First-principles data

| formula | space group | system | functional | remark | result |
|---|---|---|---|---|---|
| tetragonal Hf2Zn2Ga | P4/mbm | Hg substituting for Ga (Hg_Ga), 1 out of 6 | PBEsol | - | density of electronic states g(E) within roughly 0.4 eV on either side of the Fermi level 0.451 states/eV per atom |
| monoclinic Y2IrSi2 | C2/m | Ni substituting for Si (Ni_Si) (next to 1 Ir, 1 Si and 7 Y), 1 out of 12 | PBEsol | doubtful: the average over energy may be far from the value at the Fermi level itself, and can even change the other way | density of electronic states g(E) within roughly 0.4 eV on either side of the Fermi level 0.613 states/eV per atom |
| orthorhombic YPtSi | Pnma | - | SOGGA | - | density of electronic states g(E) within roughly 0.4 eV on either side of the Fermi level 0.412 states/eV per atom |
| Bi4SeS | P-3m1 | I substituting for Se, 1 in 6 | HSE06 | - | density of electronic states g(E) within roughly 0.4 eV on either side of the Fermi level 0.360 states/eV per atom |
| tetragonal Pt2CuAl3 | P-4m2 | Sn substituting for Al (Sn_Al) (next to 4 Pt), 1 out of 12 | HSE06 | - | density of electronic states g(E) within roughly 0.4 eV on either side of the Fermi level 0.327 states/eV per atom |
| W8Cr | I4/mmm | neutral Cr-on-W antisite (14-fold site), 27-atom cell | BEEF-vdW | - | density of electronic states g(E) within roughly 0.4 eV on either side of the Fermi level 0.589 states/eV per atom |
| orthorhombic TiMo2TaSe8 | Pmm2 | - | r2SCAN | - | density of electronic states g(E) within roughly 0.4 eV on either side of the Fermi level 0.541 states/eV per atom |
| cubic UAuCu4 | F-43m | - | LDA | not the ground state | density of electronic states g(E) within roughly 0.4 eV on either side of the Fermi level 1.497 states/eV per atom; spin polarisation in the vicinity of the Fermi level 66.55 %; maximum atom-resolved spin moment 1.182 Bohr magnetons |
| tetragonal SrMg6Ga2 | P4/mmm | neutral Mg-site vacancy (V_Mg) (site 3 of 3), 36-atom host supercell | HSE06 | - | density of electronic states g(E) within roughly 0.4 eV on either side of the Fermi level 0.355 states/eV per atom |
| tetragonal RhPtNi2Ge2 | P4mm | neutral Rh-site vacancy (V_Rh), 24-atom host supercell | r2SCAN | - | density of electronic states g(E) within roughly 0.4 eV on either side of the Fermi level 0.393 states/eV per atom |
| monoclinic Ge3SiC4 | Pm | - | SOGGA | - | density of electronic states g(E) within roughly 0.4 eV on either side of the Fermi level 0.233 states/eV per atom |
| Ti3S5Te | P3m1 | Sb substituting for Te, 1 in 4 | rVV10 | - | density of electronic states g(E) within roughly 0.4 eV on either side of the Fermi level 0.440 states/eV per atom |
| tetragonal Ag3Cu | P4/nmm | - | r2SCAN+SOC | - | density of electronic states g(E) within roughly 0.4 eV on either side of the Fermi level 0.282 states/eV per atom |
| tetragonal Y2HfIr3 | P4/mmm | - | vdW-DF-cx | - | density of electronic states g(E) within roughly 0.4 eV on either side of the Fermi level 0.527 states/eV per atom |
| tetragonal RuNiGe4 | I4/mcm | Ga substituting for Ge (Ga_Ge), doped with 3.12% gallium | r2SCAN | - | density of electronic states g(E) within roughly 0.4 eV on either side of the Fermi level 0.392 states/eV per atom |
| monoclinic Au4In | C2/m | neutral Au on the In site (Au_In), 30-atom host supercell | HSE03 | - | density of electronic states g(E) within roughly 0.4 eV on either side of the Fermi level 0.268 states/eV per atom |
| trigonal Zr6CN | P-31c | P substituting for N (P_N), 1 out of 4 | SG4 | - | density of electronic states g(E) within roughly 0.4 eV on either side of the Fermi level 0.905 states/eV per atom |
| rhombohedral YZr2Cu9 | R-3m | neutral Zr on the Cu site (Zr_Cu) (site 1 of 3), 36-atom host supercell | r2SCAN | - | density of electronic states g(E) within roughly 0.4 eV on either side of the Fermi level 0.781 states/eV per atom |
| tetragonal Co2AgCu | I4/mmm | neutral Co-site vacancy (V_Co), 36-atom host supercell | r2SCAN | - | density of electronic states g(E) within roughly 0.4 eV on either side of the Fermi level 0.619 states/eV per atom; spin polarisation in the vicinity of the Fermi level -56.05 %; total magnetization of the cell 31.4 Bohr magnetons; maximum atom-resolved spin moment 2.026 Bohr magnetons |
| tetragonal SrMg2Rh2 | I4/mmm | - | r2SCAN | - | density of electronic states g(E) within roughly 0.4 eV on either side of the Fermi level 0.477 states/eV per atom |
| CaLa2Te3 | P-3m1 | - | HISS | - | density of electronic states g(E) within roughly 0.4 eV on either side of the Fermi level 0.355 states/eV per atom |
| Ta2V2CrRh | Pm | - | OFR2 | - | density of electronic states g(E) within roughly 0.4 eV on either side of the Fermi level 0.767 states/eV per atom |
| trigonal NbW2MoTe8 | P3m1 | Sc substituting for W (Sc_W) (site 1 of 2), 1 out of 6 | HSE06 | - | density of electronic states g(E) within roughly 0.4 eV on either side of the Fermi level 0.340 states/eV per atom |
| Sn2Si5C | Pm | neutral Sn-on-Si antisite (site 4 of 5), 32-atom cell | r2SCAN | - | density of electronic states g(E) within roughly 0.4 eV on either side of the Fermi level 0.211 states/eV per atom |